Computed values

With ωB97M-V//r²SCAN+rVV10, we obtain for the reaction Hf(NMe2)4 → HfC8H24N4(H)* (in which the surface's O-H bond parts, with what it took from the surface in brackets; Hf(NMe2)4 = tetrakis(dimethylamido)hafnium) at a full inhibitor layer of p-toluidine (bound by toluidine + OH* → C7H8N* + H2O; 4.2 per nm²), less one molecule per cell, on amorphous HfO2 film surface with an areal OH density of 6.7/nm² (1.19 nm² cell) (remark: not checked against measurements; one patch of a glass that a learned potential made) a ΔE‡ relative to the separated reactants of -0.45 eV, an activation energy from the adsorbed state of 0.68 eV and an energy of the adsorbed products relative to the separated reactants of -1.02 eV. With rev-vdW-DF2//r²SCAN+rVV10, we obtain for the reaction Co(CO)3(NO) → Co(CO)2(NO)* + CO* on TiN(100) (clean surface) (1.16 nm² cell) (remark: r2SCAN+rVV10 missed its lab check on barriers; from a constrained structure, not a true saddle; its electronic state is in doubt; the adsorbed molecule has a nearly broken bond) an activation energy from the adsorbed state of 0.77 eV. With ωB97M-V//r²SCAN+rVV10, we obtain for the reaction O-[C3H9Si]* + Mo(MeCp)(CO)2(NO) → O-Mo(CO)2(NO)* + [C3H9Si]MeCp (Mo(MeCp)(CO)2(NO) = dicarbonyl(methylcyclopentadienyl)(nitrosyl)molybdenum) at a full inhibitor layer of (dimethylamino)trimethylsilane (bound by SiMe3(NMe2) + H* → SiC3H9* + C2H7N; 2.8 per nm²), less one molecule per cell, on amorphous SiO2 film surface with an areal OH density of 4.1/nm² (1.45 nm² cell) (remark: not checked against measurements; one patch of a glass that a learned potential made; the slab has a lower form) an energy of the adsorbed products relative to the separated reactants of 2.34 eV and an overall energy change of reaction from isolated reactants to isolated products of 2.75 eV. Calculations on the reaction MoOCl4 → MoOCl3* + Cl* on (110)-oriented W with a (2×1) superstructure of O in threefold hollows (one O per two surface W atoms) (1.13 nm² cell) with RPBE//r²SCAN+rVV10 (remark: r2SCAN+rVV10 missed its lab check on barriers; a structure isn't fully relaxed; includes a rearrangement of the surface) yield an activation energy from the adsorbed state of 0.01 eV. Calculations on bis(2,4-dimethylpentadienyl)ruthenium adsorbed on a full inhibitor layer of (dimethylamino)trimethylsilane (bound by SiMe3(NMe2) → SiC5H14N* + ½ H2; 1.9 per nm²) on pristine Ru(0001) (1.57 nm² cell, gas at 10 Pa) with transition-state theory on optB88-vdW//r²SCAN+rVV10 (remark: not checked against measurements; with estimated vibrations) yield a log10 of the equilibrium fractional coverage of the molecular (non-dissociated) precursor state at 250 °C, ignoring its reactions of -7.8. With r²SCAN+rVV10, we obtain for bis(diethylamino)silane adsorbed on a full inhibitor layer of butanethiol (bound by BuSH → C4H9S* + ½ H2; 6.1 per nm²), less one molecule per cell, on pristine Cu(111) (1.48 nm² cell) a min. d(H···H) between adsorbate and inhibitor of 2.23 Å, a vertical distance of the precursor's Si above the undisturbed layer's highest heavy atom of 1.7 Å and a total Bader charge of the adsorbed molecule of 0.01 e. With transition-state theory on r²SCAN+rVV10, we obtain for the reaction Ru(tmm)(CO)3 → Ru(tmm)(CO)2* + CO (Ru(tmm)(CO)3 = tricarbonyl(trimethylenemethane)ruthenium) at a full inhibitor layer of (dimethylamino)trimethylsilane (bound by SiMe3(NMe2) + H* → SiC3H9* + C2H7N; 2.7 per nm²), less one molecule per cell, on amorphous MoO3 surface bearing 4.1 OH groups per square nanometer, a model of the native oxide on Mo metal (1.46 nm² cell, gas at 10 Pa) (remark: not checked against measurements; a structure isn't fully relaxed; from a constrained structure, not a true saddle; one patch of a glass that a learned potential made; with estimated vibrations) a log₁₀ of the net reaction rate per surface site (s⁻¹) at 250 °C, side reactions ignored of -10.4 and a log₁₀ of the net reaction rate per surface site (s⁻¹) at 350 °C, side reactions ignored of -8.6. Calculations on the reaction Ru(cymene)(chd·H)* + H2 → Ru(chd·H)(H2)* + cymene (with the co-reactant's H-H bond parted) on amorphous Si3N4 with 4.3 NH2 and 4.3 NH per nm², carrying the product of N-H* + Ru(cymene)(chd) → N-Ru(cymene)(chd·H)* (1.16 nm² cell) with optB88-vdW//r²SCAN+rVV10 (remark: not checked against measurements; a lower path may exist; crowded by its periodic images; its edge-sharing tetrahedra may be unusually reactive; one patch of a glass that a learned potential made; the reference surface relaxed to a lower form; the saddle covers only part of the step; the slab has a lower form; the surface rearranged as it relaxed) yield an activation energy from the adsorbed state of 0.92 eV and a ΔE‡ relative to the separated reactants of 0.78 eV.